Simulation summary

## amorphous MoO3 with 4.1 OH per nm² (a model of molybdenum's native oxide), MoO2Cl2 adsorbed on a full inhibitor layer of pyridine (bound by pyridine → C5H4N* + H*; 2.0 per nm²), 1.46 nm² cell, gas at 10 Pa
transition-state theory on HSE06-D3(BJ)//r2SCAN+rVV10 results
remark: not checked against measurements; a structure isn't fully relaxed; its electronic state is in doubt; one patch of a glass that a learned potential made; with estimated vibrations
log10 of the equilibrium fractional coverage by the intact molecule, ignoring reactions (400 °C): -2.4

## bare TiN(100), (cyclopentadienyl)tris(dimethylamido)zirconium adsorbed on a full inhibitor layer of butanethiol (bound by BuSH → C4H9S* + ½ H2; 5.6 per nm²), 1.78 nm² cell, gas at 10 Pa
transition-state theory on optB88-vdW//r2SCAN+rVV10 results
remark: not checked against measurements; the reference layer relaxed to a lower form; with estimated vibrations
log10 of the equilibrium fractional coverage by the intact molecule, ignoring reactions (250 °C): -8.6

## SiOCH model surface of methylated a-SiO$_2$ (2.8 Si-CH$_3$/nm², 1.4 OH/nm²), bis(N,N'-diisopropylacetamidinato)cobalt adsorbed on a full inhibitor layer of (dimethylamino)trimethylsilane (bound by SiMe3(NMe2) + H* → SiC3H9* + C2H7N; 0.7 per nm²), 1.45 nm² cell, gas at 10 Pa
transition-state theory on ωB97M-V//r2SCAN+rVV10 results
remark: not checked against measurements; one patch of a glass that a learned potential made; the slab may have a lower form; with estimated vibrations
log10 of the equilibrium fractional coverage by the intact molecule, ignoring reactions (250 °C): -7.4

## bare NiSi(010), in the setting Pnma, whose b is the shortest axis, tetrakis(ethylmethylamido)hafnium adsorbed, 2.26 nm² cell, gas at 10 Pa
transition-state theory on rev-vdW-DF2//r2SCAN+rVV10 results
remark: not checked against measurements; the slab has a lower form
log10 of the equilibrium fractional coverage by the intact molecule, ignoring reactions (250 °C): 0.0

## clean tungsten (110) surface, triethylaluminium adsorbed on a full inhibitor layer of aniline (bound by aniline → C6H6N* + ½ H2; 2.7 per nm²), 1.48 nm² cell, gas at 10 Pa
transition-state theory on rev-vdW-DF2//r2SCAN+rVV10 results
remark: not checked against measurements; with estimated vibrations
log10 of the equilibrium fractional coverage by the intact molecule, ignoring reactions (250 °C): -4.8

## clean molybdenum (110) surface, MoF6 adsorbed on a full inhibitor layer of butanethiol (bound by BuSH → C4H9S* + ½ H2; 5.9 per nm²), less one molecule per cell,, 1.54 nm² cell, gas at 10 Pa
transition-state theory on rev-vdW-DF2//r2SCAN+rVV10 results
remark: not checked against measurements; with estimated vibrations
log10 of the equilibrium fractional coverage by the intact molecule, ignoring reactions (400 °C): -0.2

## hydroxylated monoclinic ZrO$_2$($\bar{1}$11) with 4.5 bridging OH nm⁻², tricarbonyl(cycloheptatriene)molybdenum adsorbed, 1.33 nm² cell, gas at 10 Pa
transition-state theory on ωB97M-V//r2SCAN+rVV10 results
remark: not checked against measurements; a lower, reacted state exists; includes a rearrangement of the surface
log10 of the equilibrium fractional coverage by the intact molecule, ignoring reactions (250 °C): -4.3

## Si0.5Ge0.5(100), with OH on each dimer's Si and H on its Ge, on alternate sides of the row, MoCl5 adsorbed on a full inhibitor layer of (dimethylamino)trimethylsilane (bound by SiMe3(NMe2) + H* → SiC3H9* + C2H7N; 3.3 per nm²), less one molecule per cell,, 1.22 nm² cell, gas at 10 Pa
transition-state theory on HSE06-D3(BJ)//r2SCAN+rVV10 results
remark: not checked against measurements; an electron may have moved between the precursor and the surface; its electronic state is in doubt; one random arrangement of the alloy; with estimated vibrations
log10 of the equilibrium fractional coverage by the intact molecule, ignoring reactions (400 °C): -4.9

## NH$_2$/NH-terminated amorphous Si$_3$N$_4$ (4.3 NH$_2$/nm², 4.3 NH/nm²), tris(acetylacetonato)iridium adsorbed, 2.33 nm² cell, gas at 10 Pa
transition-state theory on ωB97M-V//r2SCAN+rVV10 results
remark: not checked against measurements; one patch of a glass that a learned potential made; the slab has a lower form
log10 of the equilibrium fractional coverage by the intact molecule, ignoring reactions (250 °C): -4.9

## OH-terminated monoclinic HfO$_2$($\bar{1}$11) (2.3 terminal and 2.3 bridging OH nm⁻²), HfCl4 adsorbed on a full inhibitor layer of butanethiol (bound by BuSH + OH* → C4H9S* + H2O; 3.8 per nm²), 1.31 nm² cell, gas at 10 Pa
transition-state theory on HSE06-D3(BJ)//r2SCAN+rVV10 results
remark: not checked against measurements; it binds more strongly between the inhibitors; rates may be too high at low temperature; with estimated vibrations
log10 of the equilibrium fractional coverage by the intact molecule, ignoring reactions (250 °C): -2.4

## uncovered cubic TaN(100) in a distorted form, MoO2Cl2 adsorbed on a full inhibitor layer of acetic acid (bound by AcOH → C2H3O2* + ½ H2; 5.2 per nm²), 1.54 nm² cell, gas at 10 Pa
transition-state theory on rev-vdW-DF2//r2SCAN+rVV10 results
remark: not checked against measurements; the adsorbed precursor is ionized, so this holds only at about one per cell; the ideal slab's distortion is peculiar to this cell; with estimated vibrations
log10 of the equilibrium fractional coverage by the intact molecule, ignoring reactions (400 °C): -7.1

## clean copper (111) surface, TiI4 adsorbed on a full inhibitor layer of aniline (bound by aniline → C6H6N* + ½ H2; 5.4 per nm²), less one molecule per cell,, 1.48 nm² cell, gas at 10 Pa
transition-state theory on rev-vdW-DF2//r2SCAN+rVV10 results
remark: not checked against measurements; with estimated vibrations
log10 of the equilibrium fractional coverage by the intact molecule, ignoring reactions (400 °C): -11.2

## clean ruthenium (0001) surface, bis(cyclopentadienyl)dimethylhafnium adsorbed on a full inhibitor layer of butanethiol (bound by BuSH → C4H9S* + ½ H2; 5.7 per nm²), 1.57 nm² cell, gas at 10 Pa
transition-state theory on r2SCAN+rVV10 results
remark: not checked against measurements; with estimated vibrations
log10 of the equilibrium fractional coverage by the intact molecule, ignoring reactions (250 °C): -9.4

## amorphous Al$_2$O$_3$ film surface with an areal OH density of 7.2/nm², MoCl5 adsorbed on a full inhibitor layer of 1,2-ethanedithiol (bound by ethanedithiol + OH* → C2H5S2* + H2O; 2.7 per nm²), 1.11 nm² cell, gas at 10 Pa
transition-state theory on HSE06-D3(BJ)//r2SCAN+rVV10 results
remark: not checked against measurements; one patch of a glass that a learned potential made; the reference layer relaxed to a lower form; the slab has a lower form; with estimated vibrations
log10 of the equilibrium fractional coverage by the intact molecule, ignoring reactions (400 °C): -3.7

## amorphous Ta$_2$O$_5$ film surface with an areal OH density of 4.7/nm², MoCl5 adsorbed on a full inhibitor layer of trimethoxy(propyl)silane (bound by Si(nPr)(OMe)3 + H* → SiC5H13O2* + CH4O; 1.6 per nm²), 1.27 nm² cell, gas at 10 Pa
transition-state theory on HSE06-D3(BJ)//r2SCAN+rVV10 results
remark: not checked against measurements; one patch of a glass that a learned potential made; the slab has a lower form; with estimated vibrations
log10 of the equilibrium fractional coverage by the intact molecule, ignoring reactions (400 °C): -4.0

## bare W-terminated WC(0001), MoCl5 adsorbed on a full inhibitor layer of (dimethylamino)trimethylsilane (bound by SiMe3(NMe2) → SiC4H12N* + CH3*; 1.1 per nm²), 0.88 nm² cell, gas at 10 Pa
transition-state theory on rev-vdW-DF2//r2SCAN+rVV10 results
remark: not checked against measurements; with estimated vibrations
log10 of the equilibrium fractional coverage by the intact molecule, ignoring reactions (400 °C): 0.0

## bare C54 TiSi$_2$(001) surface, H2O adsorbed on a full inhibitor layer of ethanol (bound by EtOH → C2H5O* + H*; 5.1 per nm²), 1.57 nm² cell, gas at 10 Pa
transition-state theory on rev-vdW-DF2//r2SCAN+rVV10 results
remark: r2SCAN+rVV10 missed its lab check on layers' densities and losses; the reference surface relaxed to a lower form; the slab has a lower form
log10 of the equilibrium fractional coverage by the intact molecule, ignoring reactions (250 °C): -8.2

## Co(0001), with a full layer of H in fcc hollows, tricarbonyl(trimethylenemethane)ruthenium adsorbed, 0.84 nm² cell, gas at 10 Pa
transition-state theory on rev-vdW-DF2//r2SCAN+rVV10 results
remark: not checked against measurements; another reaction may be faster
log10 of the equilibrium fractional coverage by the intact molecule, ignoring reactions (250 °C): -9.7

## clean platinum (111) surface, tetrakis(dimethylamido)hafnium adsorbed on a full inhibitor layer of pyridine (bound by pyridine → C5H4N* + ½ H2; 4.2 per nm²), 1.67 nm² cell, gas at 10 Pa
transition-state theory on optB88-vdW//r2SCAN+rVV10 results
remark: not checked against measurements; with estimated vibrations
log10 of the equilibrium fractional coverage by the intact molecule, ignoring reactions (250 °C): -7.7

## model Ru native oxide: disordered RuO$_2$ overlayer on Ru(0001), 3.8 OH per nm², MoCl5 adsorbed on a full inhibitor layer of aniline (bound by aniline + OH* → C6H6N* + H2O; 3.8 per nm²), less one molecule per cell,, 1.57 nm² cell, gas at 10 Pa
transition-state theory on r2SCAN+rVV10 results
remark: not checked against measurements; one patch of a glass that a learned potential made; with estimated vibrations
log10 of the equilibrium fractional coverage by the intact molecule, ignoring reactions (400 °C): -3.2

## amorphous TiO2 with 4.1 OH per nm², TiCl4 adsorbed on a full inhibitor layer of acetylacetone (enol) (bound by Hacac + OH* → C5H7O2* + H2O; 2.0 per nm²), 1.46 nm² cell, gas at 10 Pa
transition-state theory on ωB97M-V//r2SCAN+rVV10 results
remark: not checked against measurements; one patch of a glass that a learned potential made; with estimated vibrations
log10 of the equilibrium fractional coverage by the intact molecule, ignoring reactions (250 °C): -1.3